Computed values

| compound | space group | system | method | result |
|---|---|---|---|---|
| SrCsBr3 | #62 | (001) in-plane biaxial strain of +2% | PBE | distance from Cs to its farthest first-shell neighbor 4.135 angstrom; (001) out-of-plane strain -2.374 % |
| Cu2CsBr3 | #63 | uniaxial strain ∥ [010]: +1% | r2SCAN | distance from Cs to its farthest first-shell neighbor 3.845 angstrom; average lateral strain -0.239 % |
| SnPbCsI5 | #69 | uniaxial strain ∥ [010]: +0.5% | PBE | distance from Cs to its farthest first-shell neighbor 4.245 angstrom; average lateral strain -0.106 % |
| Cs2MnS2 | Ibam | -1.5% uniaxial strain along [001] | PBEsol | distance from Cs to its farthest first-shell neighbor 3.945 angstrom; average lateral strain 0.419 % |